Simulation summary

* francium thallium rhodium fluoride Fr2TlRhF6 in Fm-3m, #225, point defect Mg_Tl, 1 in 4: DFT-PBEsol ΔE_sub -0.8 eV
* Bi2Sb2S3 in R-3m, #166, point defect Sn_Sb, 1 in 8: HSE06+D3(BJ) (remark: doubtful: it includes the strain energy of another functional's geometry) ΔE_sub 0.5 eV
* rock-salt PbSe in Fm-3m, Pd substituting for Pb, 1 in 16: r2SCAN+rVV10 (remark: doubtful) ΔE_sub 2.1 eV
* indium gallium antimonide In2GaSb3 in C2/m, #12, point defect Zn_Ga, 1 in 4: DFT-r2SCAN ΔE_sub 0.2 eV
* CdP2 in Pna21, Mn substituting for P (site 2 of 2), 1 in 16: TM (remark: doubtful: it includes the strain energy of another functional's geometry) ΔE_sub 2.3 eV
* Th2S2SeH2, point defect Te_Se in a sheet, 1 in 4: DFT-r2SCAN ΔE_sub 1.1 eV
* orthorhombic perovskite BaTiO3, point defect Lu_Ba, 1 in 8: DFT-HSE06 (remark: doubtful: a missing or small moment may come from starting with too little spin, or none) ΔE_sub 0.6 eV
* RhAlCl6, Ni substituting for Rh in a sheet, 1 in 4: PET-OMat-S (machine-learned potential) ΔE_sub 0.5 eV
* InGa4NAs4 in R3m, #160, point defect Al_Ga (site 1 of 4), 1 in 16: DFT-r2SCAN ΔE_sub -0.3 eV
* K2CdAsH in P21/m, In substituting for Cd, 1 in 8: r2SCAN+D3(BJ) ΔE_sub 0.9 eV
* barium lanthanum silicide BaLaSi2 in P2_1/m, #11, point defect Hf_Ba, 1 in 8: r2SCAN+SOC (remark: doubtful: it includes the strain energy of another functional's geometry) ΔE_sub 1.6 eV
* UNiSn in F-43m, Cu substituting for Ni, 1 in 8: PET-OMat-S (machine-learned potential) ΔE_sub 0.9 eV
* SbSI in C2/m, #12, point defect Br_I, 1 in 12: SevenNet-0+D3(BJ) (machine-learned potential) ΔE_sub -0.2 eV
* barium lanthanum copper selenide BaLaCuSe3 in Pnma, #62, point defect Ca_La, 1 in 8: PET-MAD-S 1.6+D3(BJ) (machine-learned potential) ΔE_sub 1.1 eV
* Ta-Ir compound TaIr in Pmma, #51, point defect Pb_Ir (site 2 of 2), 1 in 12: OFR2 (remark: doubtful: it includes the strain energy of another functional's geometry) ΔE_sub 2.9 eV
* W in Pm-3n, Lu substituting for W (12-fold site), 1 in 32: PET-OMat-S (machine-learned potential) ΔE_sub 2.1 eV
* BaZrAs2O8 in C2/m, #12, point defect Y_Ba, 1 in 4: DFT-HSE06 (remark: doubtful: it includes the strain energy of another functional's geometry) ΔE_sub 2.1 eV
* D022 VPt3 in I4/mmm, #139, point defect Zr_Pt (site 2 of 2), 1 in 27: r2SCAN+D3(BJ)-ATM ΔE_sub -1.4 eV
* MgCdSi2P4 in I-4, #82, point defect Bi_Cd, 1 in 4: DFT-PBEsol ΔE_sub 2.1 eV
* SrSiO3 in Pm-3m, Bi substituting for Si, 1 in 8: SG4 ΔE_sub 6.9 eV
* AlB2-type ScB2 in P6/mmm, #191, vanadium on the Sc site, 1 in 8: DFT-r2SCAN ΔE_sub 0.4 eV
* cubic Laves phase TiCo2, point defect Sc_Co, 1 in 16: r2SCAN+rVV10 (remark: doubtful: it includes the strain energy of another functional's geometry) ΔE_sub 1.2 eV
* Zr-Ni-Au-Al compound ZrNiAuAl in P-6m2, #187, point defect Pd_Ni, 1 in 8: DFT-PBEsol ΔE_sub -0.5 eV
* ordered Ga0.375Al0.625P in Amm2, #38, point defect Sn_Ga (site 2 of 2), 1 in 6: PET-OMAD-S (machine-learned potential) ΔE_sub 0.8 eV